| Crystal | Case | Functional | Remark | Impurity-induced excess boundary resistance (resistance × area) [fΩ m²] | Specific resistance [fΩ m²] | Mean electron reflection probability [%] | Landauer conductance per unit area [×10¹⁵ S/m²] |
|---|---|---|---|---|---|---|---|
| Cl at the Σ5 (210)[001] symmetric tilt grain boundary in bcc Mo | substituting for Mo, 1.13 solute atoms per nm² | LAK + Landauer transport | the same calculation in r2SCAN missed its lab check on pure metals' clean boundaries; may not be converged | -0.045 | 0.947 | 52.5 | 0.5546 |